We ran RPBE//rev-vdW-DF2 on Al(CH3)2Cl adsorbed on η2-CuAl(001) terminated by Al and Cu (axes b < c < a) (remark: the same calculation in rev-vdW-DF2 missed its lab check) and found that its chemisorption or physisorption energy (negative if bound) is -0.77 eV and its formation energy taking Al(s), CH4(g), HCl(g) and H2(g) as the reference states is -0.52 eV.
We ran optB88-vdW//rev-vdW-DF2 on Si3H8 on Si-terminated NiSi2(111) with 8.7 Cl atoms per nm² preadsorbed (supercell area of 1.15 nm²) (remark: the same calculation in rev-vdW-DF2 missed its lab check on clean surfaces; the surface itself rearranges) and found that its chemisorption or physisorption energy (negative if bound) is -0.52 eV and its change in adsorption energy relative to the clean surface (positive = weaker binding) is 0.12 eV.
When CH3OH adsorbed on Ru(0001) with an Cl precoverage of 5.9 nm⁻² (supercell area of 1.02 nm²) is calculated with RPBE//rev-vdW-DF2 (remark: the same calculation in rev-vdW-DF2 missed its lab check on clean surfaces), the chemisorption or physisorption energy (negative if bound) is -0.16 eV and the change in adsorption energy relative to the clean surface (positive = weaker binding) is -0.03 eV.
We ran optB88-vdW//rev-vdW-DF2 on adsorbed SiI3OCH3 on the silicon-terminated (210) surface of HfSi (indexed with b < c < a) (remark: the same calculation in rev-vdW-DF2 missed its lab check; an adsorbate has partly split; some starts fell apart, so it may be short-lived) and found that its chemisorption or physisorption energy (negative if bound) is -2.83 eV and its formation energy referenced to gas-phase CH4, H2O, SiH4, HI and H2 is -4.72 eV.
We ran rev-vdW-DF2 on TiF4 adsorbed on Al-terminated γ-TiAl(110) precovered with 3.7 CH3CH(CH2)CH3 per nm² (supercell area of 1.37 nm²) (remark: this method missed its lab check on clean surfaces; the surface itself rearranges; may include a further rebuilding of the surface) and found that its chemisorption or physisorption energy (negative if bound) is -1.79 eV and its change in adsorption energy relative to the clean surface (positive = weaker binding) is 0.71 eV.
We ran rev-vdW-DF2//r2SCAN+rVV10 on Hf(NEtMe)4 adsorbed on bare GaN(10-10) (adsorbed without dissociation, 0.55/nm²) (remark: not checked against measurements; partly dissociated, with a bond stretched by over 18%) and found that its E_slab+ads − E_slab − E_ads,free is -3.91 eV.
We ran r2SCAN+rVV10 on CH4 on 1 ML OH-capped Si(111) (one OH atop each top Si) (adsorbed without dissociation, 0.87/nm²) (remark: not checked against measurements; an idealized termination) and found that its E_slab+ads − E_slab − E_ads,free is -0.13 eV.
When CH3 adsorbed on Rh(111) with a precoverage of 3.0 PF3 nm⁻² (supercell area of 1.01 nm²) is calculated with r2SCAN+rVV10//rev-vdW-DF2 (remark: the same calculation in rev-vdW-DF2 missed its lab check on clean surfaces; the slab's lower magnetic state isn't used), the chemisorption or physisorption energy (negative if bound) is -2.11 eV and the change in adsorption energy relative to the clean surface (positive = weaker binding) is 0.02 eV.
When Si2Cl6 adsorbed on Si-terminated NbSi2(10-12) precovered with 3.3 N(CH3)2 per nm² (1.53 nm² cell) is calculated with r2SCAN+rVV10//rev-vdW-DF2 (remark: the same calculation in rev-vdW-DF2 missed its lab check on clean surfaces; an adsorbed state may be short-lived), the chemisorption or physisorption energy (negative if bound) is -0.62 eV and the change in adsorption energy relative to the clean surface (positive = weaker binding) is -0.08 eV.
We ran r2SCAN+rVV10 on CF2 adsorbed on GaAs(110), with one OH on each top Ga and one H on each top As (coverage 0.74 per nm², intact) (remark: not checked against measurements; the surface is metastable, as it has a lower form; at best metastable, as a reacted form is lower in r2SCAN+rVV10; a bond of the surface opens) and found that its E_slab+ads − E_slab − E_ads,free is -1.21 eV.
When Rh(acac)3 adsorbed on the mixed Al/Rh-terminated (110) surface of RhAl (acac: acetylacetonate) is calculated with RPBE//rev-vdW-DF2 (remark: the same calculation in rev-vdW-DF2 missed its lab check), the chemisorption or physisorption energy (negative if bound) is 1.96 eV.
When AlH(CH3)2* on Al-terminated θ-CuAl2(001) with 2.2 hfac/nm² (1.83 nm² cell, hfac: hexafluoroacetylacetonate) is calculated with RPBE//rev-vdW-DF2 (remark: the same calculation in rev-vdW-DF2 missed its lab check on clean surfaces; the layer rearranges into a lower form than its reference; the search may have missed a lower arrangement of the layer), the chemisorption or physisorption energy (negative if bound) is -0.34 eV.
We ran RPBE-D3//r2SCAN+rVV10 on MoF6/hexagonal La2O3(0001) (clean) (adsorbed without dissociation, 0.83/nm²) (remark: not checked against measurements; partly dissociated, with a bond stretched by over 18%; at best metastable, as a reacted form is lower in r2SCAN+rVV10; a bond of the surface opens) and found that its E_slab+ads − E_slab − E_ads,free is -2.19 eV.
We ran rev-vdW-DF2 on adsorbed H2 on tetragonal WSi2(112) (Si termination, Si precoverage 14.5 nm⁻²) (supercell area of 1.24 nm²) (remark: this method missed its lab check on clean surfaces; the surface itself rearranges; the layer rearranges into a lower form than its reference; an adsorbed state may be short-lived; the search may have missed a lower arrangement of the layer) and found that its chemisorption or physisorption energy (negative if bound) is -0.25 eV and its change in adsorption energy relative to the clean surface (positive = weaker binding) is -0.19 eV.
We ran rev-vdW-DF2//r2SCAN+rVV10 on Al(NMe2)3 adsorbed on bare monoclinic ZrO2(-111) (adsorbed without dissociation, 0.75/nm²) (remark: not checked against measurements; counts from the monomer, though the vapour can be largely dimers) and found that its E_slab+ads − E_slab − E_ads,free is -3.54 eV.
We ran rev-vdW-DF2//r2SCAN+rVV10 on NH2 adsorbed on 4H-SiC(000-1), with one H on each top C atom (coverage 1.02 per nm², intact) (remark: not checked against measurements; at best metastable, as a reacted form is lower in r2SCAN+rVV10; a bond of the surface opens) and found that its E_slab+ads − E_slab − E_ads,free is -0.54 eV.
When NO adsorbed on bare rutile-phase SnO2(110) (adsorbed without dissociation, 0.78/nm²) is calculated with r2SCAN+rVV10 (remark: not checked against measurements; a self-trapped state could be lower; the gap nearly closes, so it's sensitive to the cell and method; depends on the slab's thickness), the E_slab+ads − E_slab − E_ads,free is -0.59 eV.
When TaF5* on Al-terminated Al3Ta(110) precovered by C2H5* at 5.0 nm⁻² (supercell area of 1.4 nm²) is calculated with r2SCAN+rVV10//rev-vdW-DF2 (remark: the same calculation in rev-vdW-DF2 missed its lab check on clean surfaces; the layer rearranges into a higher form than its reference, and a lower one may exist), the chemisorption or physisorption energy (negative if bound) is -1.21 eV and the change in adsorption energy relative to the clean surface (positive = weaker binding) is 1.36 eV.
When SiH4* on Si-terminated RhSi(011) (MnP prototype, b < a < c) at a preadsorbed F coverage of 10.1 nm⁻² (supercell area of 1.58 nm²) is calculated with optB88-vdW//rev-vdW-DF2 (remark: the same calculation in rev-vdW-DF2 missed its lab check on clean surfaces; the surface itself rearranges; the layer rearranges into a lower form than its reference; an adsorbed state may be short-lived; it may split as it lands; may include a further rebuilding of the surface), the chemisorption or physisorption energy (negative if bound) is -0.60 eV.
When Me3SiNMe2 on the clean NiO(100) surface (adsorbed without dissociation, 0.73/nm²) is calculated with RPBE-D3//r2SCAN+rVV10 (remark: not checked against measurements; no Hubbard U), the E_slab+ads − E_slab − E_ads,free is -1.36 eV.
When adsorbed CH3CHCH2 on Sc–Si-terminated ScSi(010) (lattice constants ordered c < a < b) is calculated with optB88-vdW//rev-vdW-DF2 (remark: the same calculation in rev-vdW-DF2 missed its lab check), the chemisorption or physisorption energy (negative if bound) is -0.87 eV and the formation energy relative to CH4(g) and H2(g) is 1.93 eV.
We ran RPBE-D3//r2SCAN+rVV10 on Si2H6 adsorbed on fluorinated bixbyite In2O3(111), with 3.4 bridging F per nm² (coverage 0.56 per nm², intact) (remark: not checked against measurements; at best metastable, as a reacted form is lower in r2SCAN+rVV10; a bond of the surface opens) and found that its E_slab+ads − E_slab − E_ads,free is -0.28 eV.
We ran optB88-vdW//rev-vdW-DF2 on SiHCl3 adsorbed on Si-terminated TaSi2(10-12) precovered with 7.9 Br per nm² (1.53 nm² cell) (remark: the same calculation in rev-vdW-DF2 missed its lab check on clean surfaces; the surface itself rearranges; the layer has a lower arrangement that the search missed; may include a further rebuilding of the surface) and found that its chemisorption or physisorption energy (negative if bound) is -0.47 eV.
We ran r2SCAN+rVV10//rev-vdW-DF2 on Zr(CH3O)(MeCp)2(CH3) adsorbed on Al-terminated D023-ZrAl3(110) (remark: the same calculation in rev-vdW-DF2 missed its lab check) and found that its chemisorption or physisorption energy (negative if bound) is -1.42 eV and its formation energy taking Zr(s), CH4(g), H2O(g) and H2(g) as the reference states is 11.26 eV.
We ran RPBE-D3//r2SCAN+rVV10 on ZrCl4 on alpha-cristobalite SiO2(101) bearing 4.9 surface Cl per nm² (adsorbed without dissociation, 0.61/nm²) (remark: not checked against measurements) and found that its E_slab+ads − E_slab − E_ads,free is -0.26 eV.
When Al(acac)(CH3)2/Mo(111) (acac: acetylacetonate) is calculated with r2SCAN+rVV10//rev-vdW-DF2 (remark: the same calculation in rev-vdW-DF2 missed its lab check), the chemisorption or physisorption energy (negative if bound) is -4.00 eV and the formation energy taking Al(s), CH4(g), H2O(g) and H2(g) as the reference states is 1.37 eV.
When PH3 adsorbed on the clean β-Si3N4(10-10) surface (adsorbed without dissociation, 0.76/nm²) is calculated with RPBE-D3//r2SCAN+rVV10 (remark: not checked against measurements), the E_slab+ads − E_slab − E_ads,free is -1.21 eV.
When CH3 adsorbed on Si-terminated PtSi(011) (axes b < a < c) precovered with 4.4 PF3 per nm² (supercell area of 1.58 nm²) is calculated with RPBE//rev-vdW-DF2 (remark: the same calculation in rev-vdW-DF2 missed its lab check on clean surfaces; the layer rearranges into a lower form than its reference; an adsorbed state may be short-lived; the search may have missed a lower arrangement of the layer), the chemisorption or physisorption energy (negative if bound) is -2.21 eV and the change in adsorption energy relative to the clean surface (positive = weaker binding) is 0.45 eV.
We ran r2SCAN+rVV10//rev-vdW-DF2 on Co(acac)3 adsorbed on Si-terminated CoSi2(111) precovered with 6.1 Co per nm² (1.49 nm² cell, acac: acetylacetonate) (remark: the same calculation in rev-vdW-DF2 missed its lab check on clean surfaces; may include the slab's own magnetism) and found that its chemisorption or physisorption energy (negative if bound) is -2.55 eV and its change in adsorption energy relative to the clean surface (positive = weaker binding) is -1.28 eV.
We ran r2SCAN+rVV10 on WCl5 on hydroxylated wz-ZnO(0001) with 5.6 nm⁻² bridging OH (adsorbed without dissociation, 0.92/nm²) (remark: not checked against measurements; the slab has an unscreened polarization field; at best metastable, as a reacted form is lower in r2SCAN+rVV10; a bond of the surface opens) and found that its E_slab+ads − E_slab − E_ads,free is -4.66 eV.
When TiCpCl3 adsorbed on Al-terminated Al3Ti(110) precovered with 5.0 C2H5 per nm² (1.4 nm² cell) is calculated with r2SCAN+rVV10//rev-vdW-DF2 (remark: the same calculation in rev-vdW-DF2 missed its lab check on clean surfaces), the chemisorption or physisorption energy (negative if bound) is -0.50 eV.
We ran r2SCAN+rVV10//rev-vdW-DF2 on chd adsorbed on Al/Ru-terminated RuAl(110) (chd: 1,3-cyclohexadiene) (remark: the same calculation in rev-vdW-DF2 missed its lab check; the slab's lower magnetic state isn't used) and found that its chemisorption or physisorption energy (negative if bound) is -2.31 eV and its formation energy relative to CH4(g) and H2(g) is 5.09 eV.